AgScInAl (space group Pmmm), +0.75% uniaxial strain along [010]
functional: rSCAN
DOS within ~0.2 eV of E_F: 0.500 states/eV per atom
mean carrier speed at the Fermi energy: 6.440 10⁵ m/s

L12 VCo3, +3% biaxial strain in the (111) plane, other dimensions held
functional: LDA
DOS within ~0.2 eV of E_F: 0.891 states/eV per atom
mean carrier speed at the Fermi energy: 2.712 10⁵ m/s
energy relative to the unstrained structure: 39.68 meV atom⁻¹
average in-plane normal stress (+ tensile, − compressive): 19.05 GPa

Mo2Ag3Co3 (space group Amm2), +3% uniaxial strain along [010]
functional: WC
DOS within ~0.2 eV of E_F: 1.159 states/eV per atom
maximum spin magnetic moment on a single atom: 0.000 μB

Ta6Mo (space group I4/mmm)
functional: PBEsol
DOS within ~0.2 eV of E_F: 1.161 states/eV per atom

Si2C3 (space group Imma), +0.8% biaxial strain in the (010) plane
functional: GFN1-xTB (tight binding)
remark: doubtful: the k-mesh, or the interpolation on it, may be too coarse
DOS within ~0.2 eV of E_F: 0.210 states/eV per atom

CeNiCd (space group P-62m)
functional: PBEsol
DOS within ~0.2 eV of E_F: 1.739 states/eV per atom

Hf3Nb3Pt2 (space group Pmm2), -3% uniaxial strain along [010]
functional: PBEsol
DOS within ~0.2 eV of E_F: 0.633 states/eV per atom
energy relative to the unstrained structure: 16.49 meV atom⁻¹
longitudinal stress in uniaxial tension (+) or compression (−): -10.21 GPa

PbSi4 (space group Imm2)
functional: PBEsol
DOS within ~0.2 eV of E_F: 0.067 states/eV per atom
G_H: 43.29 GPa
E_VRH: 108.1 GPa
Voigt-Reuss-Hill Poisson ratio ν_VRH: 0.248
longitudinal wave velocity of the polycrystalline aggregate: 5.316 km s⁻¹
S-wave velocity of the polycrystalline material: 3.075 km s⁻¹

WCuAl (space group Imma)
functional: LDA
DOS within ~0.2 eV of E_F: 0.325 states/eV per atom

LuMn2Sn2 (space group I4/mmm), on the lattice of LuMn2Ge2
functional: vdW-DF2
DOS within ~0.2 eV of E_F: 0.605 states/eV per atom
spin polarization P close to the Fermi level: -26.30 %
maximum spin magnetic moment on a single atom: 2.245 μB

B2 HfRu (space group Pm-3m), -1.5% uniaxial strain along [111]
functional: PBEsol
DOS within ~0.2 eV of E_F: 0.231 states/eV per atom
mean carrier speed at the Fermi energy: 7.230 10⁵ m/s
energy relative to the unstrained structure: 2.842 meV atom⁻¹
longitudinal stress in uniaxial tension (+) or compression (−): -3.661 GPa

Zn3Al4Ga (space group R-3m)
functional: r2SCAN
DOS within ~0.2 eV of E_F: 0.332 states/eV per atom

TaNi7 (space group C2/m)
functional: PBEsol+SOC
DOS within ~0.2 eV of E_F: 1.312 states/eV per atom
maximum spin magnetic moment on a single atom: 0.189 μB
max. abs. orbital moment on a single atom: 0.018 μB

lanthanum dicarbide (space group Fm-3m), on the lattice of LaN2
functional: PBEsol
DOS within ~0.2 eV of E_F: 0.866 states/eV per atom
mean carrier speed at the Fermi energy: 5.145 10⁵ m/s

CrRu2Ir6 (space group C2/m), +1.6% biaxial strain in the (001) plane
functional: r²SCAN+rVV10
DOS within ~0.2 eV of E_F: 0.892 states/eV per atom

WMoIr2Co4 (space group Amm2), +1% biaxial strain in the (001) plane
functional: MGGAC
DOS within ~0.2 eV of E_F: 0.496 states/eV per atom
spin polarization P close to the Fermi level: 30.06 %
maximum spin magnetic moment on a single atom: 1.380 μB